{"compound": "BiInS₃", "space_group": "Pnma", "method": "HSE06+D3", "magnetic moment per atom [μ_B/atom]": 0.00}
{"compound": "W6Co6C", "space_group": "Fd-3m", "method": "r2SCAN", "calculated band gap E_g [eV]": 0.00}
{"compound": "NO3Cl", "space_group": "P21", "method": "rev-vdW-DF2", "density ρ [g/cc]": 1.94, "E_hull (compound itself excluded from the hull) [meV/atom]": 36}
{"compound": "Rb₂SrTa₂O₇", "space_group": "I4/mmm", "method": "PBE0", "calculated band gap E_g [eV]": 4.37}
{"compound": "Zr₂RhH₂", "space_group": "I4/mmm", "method": "r2SCAN", "density ρ [g/cc]": 7.57, "E_hull (compound itself excluded from the hull) [meV/atom]": 55, "DOS(E_F) [per eV per atom]": 0.63}
{"compound": "tribasic copper chloride (Cu₂(OH)₃Cl)", "space_group": "C2/m", "method": "r2SCAN", "maximum magnetic moment on an individual atom [μ_B]": 0.70, "spontaneous magnetization [T]": 0.00, "energy by which FM order is favored over the best competing order [meV per magnetic atom]": -22}
{"compound": "MnNi3Ge", "space_group": "P4/nmm", "method": "PBE", "density ρ [g/cc]": 8.28, "E_hull (compound itself excluded from the hull) [meV/atom]": 33, "cohesion energy [eV atom⁻¹]": 4.59, "DOS(E_F) [per eV per atom]": 0.21}
{"compound": "Sr2AlSbO6", "space_group": "Fm-3m", "method": "HSE06", "calculated band gap E_g [eV]": 4.13}
{"compound": "T′-Eu₂CuO₄", "method": "r2SCAN", "density ρ [g/cc]": 7.95, "E_hull (compound itself excluded from the hull) [meV/atom]": -18, "cohesion energy [eV atom⁻¹]": 5.28}
{"compound": "LiBiO₂", "space_group": "C2/c", "method": "HSE06", "calculated band gap E_g [eV]": 2.31}
{"compound": "elpasolite Cs₂NaLuCl₆", "space_group": "Fm3̄m", "method": "r2SCAN+rVV10", "density ρ [g/cc]": 3.83, "E_hull (compound itself excluded from the hull) [meV/atom]": -32, "cohesion energy [eV atom⁻¹]": 4.04}
{"compound": "AgIO3", "space_group": "P21/c", "experimental value": "AgIO3 (Pca21): formation enthalpy = -171.1 kJ/mol (298 K)", "method": "r2SCAN", "heat of formation [eV atom⁻¹]": -0.31}